{"formula": "the reaction SiHCl* → SiH* + Cl* on Si-terminated Mo3Si(110)", "xc": "harmonic transition-state theory on RPBE//rev-vdW-DF2", "log10(k1/s⁻¹), forward step, T = 200 °C": 6.1, "log10(k1/s⁻¹), forward step, T = 300 °C": 7.3, "log10(k1/s⁻¹), forward step, T = 400 °C": 8.1, "log10 of the site-normalized backward rate constant in s⁻¹ at unit coverages, 300 °C": 9.1}
{"formula": "amorphous indium gallium zinc oxide with an atomic ratio of In:Ga:Zn = 3:1:1", "case": "O atom (bonded to 1 In and 2 Ga; 3.64 Å from the defect) at interstitial H (charge +1; as a hydroxyl; nearest metals In at 2.6 Å, Zn at 2.7 Å, In at 2.7 Å, Ga at 2.7 Å and In at 2.8 Å)", "xc": "DFT-r2SCAN", "remark": "such values missed their lab check; a learned potential made the glass", "nuclear quadrupole coupling constant C_Q of ¹⁷O [MHz]": 6.08, "EFG tensor asymmetry": 0.53}